DFT results

crystal & space group & system & method & remark & result \\
\hline
HfZrO4 & Pc & vacancy of O next to a vacancy of Zr, polar orthorhombic phase, Hf and Zr in alternate (001) planes, charge -3, spin 1/2, on the O site with 1 Hf and 2 Zr at a mean 2.11 Å, about C1 symmetry, nucleus: O with 2 Hf at 2.13 to 2.22 Å and 2 Zr at 2.13 to 2.33 Å, 2.13 Å from the atom with the most spin & r²SCAN on HSE06 geometries & - & ¹⁷O quadrupolar coupling constant CQ -1.16 MHz; site spin magnetisation (Voronoi-cell integration) 0.082 electrons \\
monolayer PtSe₂ on monolayer GaSe (parallel, AbbA CaB stacking) & - & stacking written from the bottom layer up, anion sites capitalized, lattice mismatch fully accommodated by strain & r²SCAN+rVV10 & not checked against measurements & stacking energy relative to AbbA BcA -2.55 meV per unit cell; interlayer distance between facing atomic planes 3.179 Å; potential step ΔV (upper minus lower vacuum) -106.7 mV; ω_shear (rigid layers) 14.1 cm-1; rigid-layer compressional mode frequency 24.6 cm-1; bottom-to-top interlayer electron transfer Δn 2.86 ×10¹² cm⁻² \\
Ni(CO)4 adsorbed on Ni(111) & - & - & detailed balance with unit sticking on optB88-vdW//rev-vdW-DF2 & the same calculation in rev-vdW-DF2 missed its lab check on binding energies; some starts fell apart, so it may be short-lived & lg(k_des/s⁻¹) at T = 200 °C -11.1; lg(k_des/s⁻¹) at T = 300 °C -6.2; lg(k_des/s⁻¹) at T = 400 °C -2.8 \\
a 5-atom Cu cluster on α-cristobalite SiO2(101) with 4.9 Si-H per nm² & - & lowest form found, unreacted with the surface & r²SCAN+rVV10 & this method missed its lab check; rests on an intact structure that is metastable against reacting with the surface & energy gain per atom on clustering of isolated adatoms (positive if clustering is favourable) 1.89 eV; energy to remove one atom from the cluster as an isolated adatom 2.42 eV; formation energy per metal atom (reference: bulk metal) 1.89 eV; energy released per atom on forming the adsorbed cluster from free gas-phase atoms (positive if exothermic) 2.25 eV; energy to split into supported clusters of 3 and 2 atoms 2.63 eV \\
Re (rhenium) & P6₃/mmc & Zn_Re at the (0001) I2 stacking fault & PBEsol on r²SCAN geometries & not checked against measurements; the reference site may not be converged & segregation energy at the site closest to the fault plane (negative = bound) 0.138 eV; ΔE_seg (most favorable site near the fault, negative = segregation favored) 0.015 eV \\
surface reaction CH₃NH₂_ads → CH₃_ads + NH₂_ads at the Al/Rh-terminated (110) surface of RhAl & - & - & optB88-vdW//rev-vdW-DF2 & not checked against measurements & energy of reaction with all species adsorbed separately 0.11 eV \\
coherently strained Al₀.₂₅Ga₀.₇₅N on GaN(0001) & - & interstitial H (charge -1; 0.3 Å into the Al0.25Ga0.75N from the interface at the N face (000-1) of GaN; nearest its centre are H at 0.0 Å, Al at 1.8 Å and Ga at 1.8 Å) in a stack & PBEsol on HSE06 geometries & atoms' shifts narrowly missed their lab check; one small model of the interface; the alloy is an ordered stand-in & defect-induced initial-state ΔEB(Ga 2p) for one atom at a distance of 2.7 Å from the defect center -0.33 eV; defect-induced Ga 2p core-level binding energy shift (initial-state approximation, mean of 2 atoms at 3.7 Å from the defect centre) -0.45 eV; defect-induced initial-state ΔEB(Ga 2p) for one atom at a distance of 3.8 Å from the defect center -0.46 eV; defect-induced initial-state ΔEB(Al 2p) for one atom at a distance of 3.8 Å from the defect center -0.43 eV \\
the gas-phase reaction Si(vinyl)4 → Si(vinyl)3 + vinyl & - & - & ωB97M-V//PBE0-D3(BJ) & not checked against measurements & reaction enthalpy for bond cleavage at 298 K 406.6 kJ/mol; Gibbs free energy of reaction at 298 K and 1 bar 353 kJ/mol; Gibbs free energy of reaction at 500 K and 1 bar 315 kJ/mol; Gibbs free energy of reaction at 700 K and 1 bar 277 kJ/mol \\
CH₂CCHCCH on Ni/Si-terminated NiSi(111) & - & - & detailed balance with unit sticking on optB88-vdW//rev-vdW-DF2 & the same calculation in rev-vdW-DF2 missed its lab check on binding energies & lg(k_des/s⁻¹) at T = 200 °C -24.4; lg(k_des/s⁻¹) at T = 300 °C -16.6; lg(k_des/s⁻¹) at T = 400 °C -11.2 \\
Si (elemental silicon) & - & palladium on a lattice site (PdSi), total spin moment of 0 μB in the +2 charge state and 1 μB in the +1 charge state & HSE06 & such energies were too low in their lab check & vertical emission energy for radiative electron capture at charge state +2 0.96 eV; vertical excitation energy from the VBM to the defect level, initial charge state +2 0.18 eV \\
CH3C(CH2)CH3 adsorbed on Mo/N-terminated β-Mo2N(001) & - & - & RPBE//rev-vdW-DF2 & the same calculation in rev-vdW-DF2 missed its lab check & Ead (negative = bound) -0.12 eV; energy of formation from CH₄(g) and H₂(g) 3.56 eV \\
bare Mo(110) versus amorphous SiO2 with 4.1 OH per nm² & - & initial uptake of MoO2Cl2 after the inhibitor butylphosphonic acid (100 Pa; a layer with a one-molecule gap in each cell wherever it stays), precursor at 10 Pa & transition-state theory on r²SCAN+rVV10 (no better than guessing on published processes) & this method missed its lab check on sticking probabilities; first steps on ideal surfaces, not a film's selectivity; one patch of a glass that a learned potential made; the slab has a lower form; this approach missed its lab check on selectivity; uptake on SiO2 may be too high & lg of the substrate-to-substrate uptake rate ratio, Mo(110) divided by SiO₂, T = 250 °C -7.7 \\
diamond (carbon) & - & interstitial germanium (Geᵢ), at the energy minimum of the migration path & PBEsol & a rival form or path lies close; the same calculation in r2SCAN missed its lab check & relaxation volume at charge +2, Fermi level at the top of the valence band 20.8 Å3; charge-state +2 relaxation volume, Fermi level pinned to the conduction band edge 22.5 Å3 \\
4-layer WSe₂ homostructure with AbA CaC AbA BaB interlayer registry & - & stacking notation starts at the bottom, capitals mark anions & rev-vdW-DF2 & not checked against measurements & fixed lattice constant (a = a_monolayer) 3.299 Å; Eb per interface 22.65 meV Å⁻²; potential step ΔV (upper minus lower vacuum) -0.1 mV; out-of-plane 2D polarisation (positive upwards) -0.001 pC/m \\
rutile TiO₂ with 1 Ti replaced by Nd and 1 by Ta in a supercell of 8 formula units & - & most stable configuration found, cell and ions fully relaxed, P1 symmetry, ideal rutile axes (a ≤ b) & LDA & the same calculation in r2SCAN+rVV10 missed its lab check; functionals give different forms of the rutile cell; the cell is polar, so this may be a frozen ferroelectric's response; undoped rutile TiO2 comes out much too soft & soft-mode frequency ωs in the a direction 30 cm-1; soft-mode frequency (E ∥ b) 30 cm-1; soft-mode frequency (E ∥ c) 30 cm-1; Δε_soft/ε_ion along a 0.25; soft-mode share of the b-axis lattice permittivity 0.43; Δε_soft/ε_ion along c 0.24 \\
HCOOH(ads) → HCOO(ads) + H(ads) on the Ru(101̄1) surface & - & - & r²SCAN+rVV10//rev-vdW-DF2 & not checked against measurements & energy of reaction with all species adsorbed separately -1.08 eV \\
BHBr(ads) → BBr(ads) + H(ads) on the W(110) surface & - & - & harmonic transition-state theory on r²SCAN+rVV10//rev-vdW-DF2 & the same calculation in rev-vdW-DF2 missed its lab check on barriers & log10 k_fwd (s⁻¹) at 200 °C 10.5; log10 k_fwd (s⁻¹) at 300 °C 10.9; log10 k_fwd (s⁻¹) at 400 °C 11.2; common logarithm of the rate constant of the back reaction in s⁻¹ per site, at 300 °C and unit coverages 9.0 \\
an adlayer of NO on Hf/N-terminated HfN(100) & - & 1.03 nm² cell & r²SCAN+rVV10//rev-vdW-DF2 & not checked against measurements; the surface itself rearranges & average chemisorption or physisorption energy per adsorbate at 5.8 per nm², negative if bound -3.11 eV \\
4H-carborundum & - & phosphorus-boron pair (PSi–BSi), 4H polytype, charge 0, on the Si site with 4 C at 1.89 to 1.90 Å and the Si site with 4 C at 1.88 to 1.89 Å, atom: B with 4 C at 1.74 to 1.84 Å, part of the defect & r²SCAN ΔSCF & such values missed their lab check, which had only other elements & B 1s binding energy minus that of boron substituting for silicon in charge state -1 0.51 eV; initial-state B 1s binding-energy shift with respect to the B_Si defect with charge -1 0.50 eV; final-state component of the B 1s CLS (vs. B_Si with q = -1) 0.01 eV \\
bare (1̄11) surface of monoclinic ZrO₂ & - & C atom (bonded to 3 H and N; C-N 1.46 Å) of intact adsorbed Hf(NMe2)4, θ = 0.75 nm⁻² & PBEsol ΔSCF on r²SCAN+rVV10 geometries & not checked against measurements & C 1s XPS peak shift in binding energy, with C bonded to 3 H and one N in vapor-phase Hf(NMe2)4 set to zero -0.22 eV \\
ZrPtGe & Pnma & r2SCAN cell and atomic positions, with c > a > b & r²SCAN + SOC + Boltzmann transport with a constant mean free path & not checked against measurements; its Fermi surface is small, so slight doping could change this greatly & three-axis average of the transverse orbital MR at a field-mean free path product of 100 T nm 5.5 %; three-axis average of the transverse orbital MR at a field-mean free path product of 1000 T nm 200 %; orbital LMR at B × MFP = 100 T nm (mean of three axes) 0.77 %; orbital LMR at B × MFP = 1000 T nm (mean of three axes) 9.6 % \\
the reaction CH3CC* → CH2CC* + H* on Si-terminated NbSi2(10-12) & - & - & optB88-vdW//rev-vdW-DF2 & not checked against measurements & energy of reaction with all species adsorbed separately 0.32 eV \\
surface-hydroxylated anatase TiO₂(001) (4.7 OH_t/nm²) & - & surface Ti atom (bonded to 6 O; 1.4 Å below the adsorbate-free surface's top heavy atom) beside the adsorbed product of the step O-Ti(OiPr)3* + H2O → O-Ti(OH)(OiPr)2* + iPrOH (earlier: Ti(OiPr)4 binds at O-H and loses OiPr as iPrOH), θ = 0.78 nm⁻² & r²SCAN on r²SCAN+rVV10 geometries & the real surface's full reconstruction is left out; the product may have lower forms & atoms-in-molecules (AIM) charge on Ti in the ground state 2.29 e; Bader charge on Ti in the core-hole state, including the charge of the hole 2.10 e \\
CH₃CH* → CH₃C* + H* on the Si-terminated (101̄1) surface of hexagonal MoSi₂ & - & - & harmonic transition-state theory on r²SCAN+rVV10//rev-vdW-DF2 & the same calculation in rev-vdW-DF2 missed its lab check on barriers & log10 k_fwd (s⁻¹) at 200 °C 4.4; log10 k_fwd (s⁻¹) at 300 °C 5.9; log10 k_fwd (s⁻¹) at 400 °C 7.0; common logarithm of the rate constant of the back reaction in s⁻¹ per site, at 300 °C and unit coverages 6.3 \\
Mg-doped antipolar orthorhombic Pbca ZrO₂ with 3.12% Mg on the cation sites and 1.56% charge-compensating O vacancies on the O sites & - & εxx = εyy = -3% referred to the polar phase's (001) plane, this phase's own lowest-energy orientation, one SQS realization, Zr₃₁MgO₆₃ & r²SCAN & not checked against measurements & shortest lattice parameter of the pseudocubic cell 4.918 Å; intermediate pseudocubic lattice constant 5.119 Å; longest edge of the pseudocubic cell 5.311 Å \\
In in place of one Ru atom 4.3 Å below the Al-terminated RuAl(100) surface & - & - & RPBE on rescaled rev-vdW-DF2 geometries & the same calculation in rev-vdW-DF2 missed its lab check on pure metals & substitutional incorporation energy (In source: gaseous InH₃ minus 3/2 H₂, Ru sink: crystalline Ru) -0.48 eV \\
O vacancy with added Cl near the amorphous Al₂O₃/amorphous InGaZnO₄ interface & - & within non-crystalline Al₂O₃, 5.1 Å from interface no. 1 & HSE06 & one site in one model; not checked against measurements & Eb(Cl) at constant q = +1 (vs. free Cl atom, Eb > 0 means bound) 3.92 eV \\
gas-phase reaction YCp3(NCMe) → YCp3 + MeCN & - & NCMe: acetonitrile & r²SCAN-D4//PBE0-D3(BJ) & not checked against measurements & reaction enthalpy for bond cleavage at 298 K 66.1 kJ/mol \\
CH2CC adsorbed on Al-terminated Al3Ta(110) & - & - & r²SCAN+rVV10//rev-vdW-DF2 & the same calculation in rev-vdW-DF2 missed its lab check & energy of formation from CH₄(g) and H₂(g) 4.70 eV \\
low-density amorphous InGaZnO₄ (5.24 g/cm³) & - & Ga atom (bonded to 4 O; 3.24 Å from the defect) at an O vacancy holding one H (charge +1; as H on metal; the missing O was bonded to 1 In and 2 Zn; nearest metals Zn at 1.8 Å, In at 2.2 Å, Zn at 2.9 Å, Ga at 3.1 Å and Ga at 3.2 Å) & r²SCAN & not checked against measurements; a learned potential made the glass; without the cell's charged background, about 0.2 eV higher per unit of positive charge; with the core hole its sign may differ & initial-state Ga 1s core-level binding energy shift relative to the Ga average in the defect-free film -0.07 eV; ΔEB(Ga 1s, initial state) with respect to the same site in the defect-free cell 0.29 eV \\
gas-phase reaction GaCl2(OiPr) → GaHCl2 + Me2CO & - & - & ωB97M-V//PBE0-D3(BJ) & not checked against measurements & ΔH^‡(298 K), single step 115.7 kJ/mol; one-step free-energy barrier, ΔG‡, at T = 298 K and p = 1 bar 120 kJ/mol; one-step free-energy barrier, ΔG‡, at T = 500 K and p = 1 bar 122 kJ/mol; one-step free-energy barrier, ΔG‡, at T = 700 K and p = 1 bar 123 kJ/mol \\
amorphous Ga-Zn mixed oxide with a molar Ga-to-Zn ratio of 1:2 & - & O atom (bonded to 3 Ga; 2.84 Å from the defect) at interstitial H (charge +1; as a hydroxyl; nearest metals Zn at 2.3 Å, Ga at 2.4 Å, Ga at 2.8 Å, Zn at 3.0 Å and Zn at 3.1 Å) & LAK on r²SCAN geometries & such values missed their lab check; a learned potential made the glass; includes a lasting rearrangement of the glass & ¹⁷O quadrupole coupling C_Q (eQV_zz/h) 4.38 MHz \\